Simulation summary

At the transition-state theory on HSE06-D3(BJ)//r2SCAN+rVV10 level, the reaction SiH3CH3(g) → SiH2CH3* + H* (dissociative adsorption) at the two atoms of one dimer (bare Si and bare Si) on clean Si(001)-(2×1) with one top-layer Ge neighbour that is not bonded to the reaction site, at the nearest like site (2.36 nm² cell) (remark: r2SCAN+rVV10 missed its lab check on barriers) shows a log₁₀ of the first-order rate constant for reaction from the adsorbed state, in s⁻¹, at 800 °C of 10.6 and a log₁₀ of the first-order rate constant for reaction from the adsorbed state, in s⁻¹, at 1000 °C of 10.9. According to transition-state theory on ωB97M-V//r2SCAN+rVV10 with a CCSD(T) cluster correction, the etch step (*O)3SiF + HF(g) + H2O(g) → (*O)2SiF2 + *OH + H2O(g) (HF breaking the Si-O back bond, with H2O as the proton's relay) on α-quartz SiO2(10-10) with 7.6 vicinal silanols per nm² (1.31 nm² cell) (remark: r2SCAN+rVV10 missed its lab check on barriers; a higher saddle may lie on the way; a lower path may exist; the reference surface relaxed to a lower form) has a log10 of the first-order rate constant in s⁻¹ for reaction of the adsorbed reactant at 25 °C of -18.6, a log10 of the first-order rate constant in s⁻¹ for reaction of the adsorbed reactant at 250 °C of -5.8 and a log10 of the first-order rate constant in s⁻¹ for reaction of the adsorbed reactant at 600 °C of 0.9. According to transition-state theory on RPBE//r2SCAN+rVV10, the reaction SiH2* → SiH* + H* (decomposition of an adsorbed fragment; the group's H moves to a surface Si atom that is two bonds from its site) bridging the two atoms of one dimer (Si and Si) on otherwise clean silicon(001)-2×1 with one carbon atom in the nearest like top site not bonded to the site (2.36 nm² cell) (remark: r2SCAN+rVV10 missed its lab check on barriers; the path was followed in a higher electronic state) has a log10 of the rate constant in s⁻¹ at 400 °C of 5.4, a log10 of the rate constant in s⁻¹ at 600 °C of 7.1, a log10 of the rate constant in s⁻¹ at 800 °C of 8.2 and a log10 of the rate constant in s⁻¹ at 1000 °C of 9.0. According to transition-state theory on ωB97M-V//r2SCAN+rVV10, the reaction N-H* + Ta(NMe2)5 → N-Ta(NMe2)4* + HNMe2 (first ligand exchange) on beta-Si₃N₄ (0001) surface, 6.0 NH₂/nm² + 6.0 NH/nm² (1.50 nm² cell) (remark: r2SCAN+rVV10 missed its lab check on barriers) has a log₁₀ of the first-order rate constant for reaction from the adsorbed state, in s⁻¹, at 100 °C of -7.7, a log₁₀ of the first-order rate constant for reaction from the adsorbed state, in s⁻¹, at 200 °C of -3.5, a log₁₀ of the first-order rate constant for reaction from the adsorbed state, in s⁻¹, at 300 °C of -0.7 and a log₁₀ of the first-order rate constant for reaction from the adsorbed state, in s⁻¹, at 400 °C of 1.3. At the transition-state theory on HSE06-D3(BJ)//r2SCAN+rVV10 level, the reaction SnH2* → Sn* + H2(g) (elimination from an adsorbed fragment; the group's H leaves with one of its own H atoms) bridging neighbouring atoms of two dimers in one row (Si and Si) on otherwise clean Si(001)-2×1 (2.36 nm² cell) (remark: not checked against measurements; a state with two lone dangling bonds may have a lower, spin-polarized form) shows a log10 of the rate constant in s⁻¹ at 400 °C of 1.0, a log10 of the rate constant in s⁻¹ at 600 °C of 3.9, a log10 of the rate constant in s⁻¹ at 800 °C of 5.8 and a log10 of the rate constant in s⁻¹ at 1000 °C of 7.0. At the transition-state theory on rev-vdW-DF2//r2SCAN+rVV10 level, the reaction CH3* → CH2* + H* (decomposition of an adsorbed fragment; the group's H moves to a surface C atom that is two bonds from its site) at two neighbouring top atoms (C-CH3 and bare C) on otherwise H-covered diamond(111) (0.88 nm² cell) (remark: r2SCAN+rVV10 missed its lab check on barriers) shows a log₁₀(k/s⁻¹) for barrier crossing at 700 °C of 7.9, a log₁₀(k/s⁻¹) for barrier crossing at 900 °C of 8.8 and a log₁₀(k/s⁻¹) for barrier crossing at 1100 °C of 9.4. At the transition-state theory on rev-vdW-DF2//r2SCAN+rVV10 level, the etch step *MoF4 + *F → MoF5(g) (the Mo is an adatom, and takes F from the terrace) on Mo(110) whose terrace holds 0.9 F atoms per nm² (1.12 nm² cell) (remark: not checked against measurements; the products lie above the transition state) shows a log10 of the rate constant for crossing the barrier (in s⁻¹) at 25 °C of -4.2, a log10 of the rate constant for crossing the barrier (in s⁻¹) at 250 °C of 2.9 and a log10 of the rate constant for crossing the barrier (in s⁻¹) at 600 °C of 6.6. At the transition-state theory on RPBE//r2SCAN+rVV10 level, the reaction P (adatom) + As (top layer) → P (top layer) + As (adatom) (an adatom's exchange into the top layer) on bare InAs(110) surface (1.57 nm² cell) (remark: not checked against measurements; a lower path may exist) shows a log10 of the rate constant in s⁻¹ at 400 °C of 8.1, a log10 of the rate constant in s⁻¹ at 550 °C of 8.9 and a log10 of the rate constant in s⁻¹ at 700 °C of 9.4.